Computed values

- amorphous indium zinc oxide with an atomic In:Zn ratio of 1:2, Zn atom (bonded to 5 O at 2.03 to 2.25 Å), defect-free quenched configuration #4: LAK on r2SCAN geometries (remark: such values missed their lab check; a learned potential made the glass) quadrupole coupling C_Q of ⁶⁷Zn -12.9 MHz